Within r2SCAN+U shifted to the HSE06 gap, Ca2CoTeO6 (P21/c) is found to have a refractive index at long wavelengths of 1.95, an electronic permittivity of 3.79, a refractive index at 589 nm of 1.99, a birefringence at long wavelengths of 0.009, a birefringence at 589 nm of 0.009 and a Abbe number of 32.